Ag5Na7Sb4O16 (P2, monoclinic) was studied in HISS (remark: doubtful: it includes the strain energy of another functional's geometry), where its ΔE_mix vs. P4122 Ag3SbO4 and P4122 Na3SbO4 equals -12.16 meV per atom.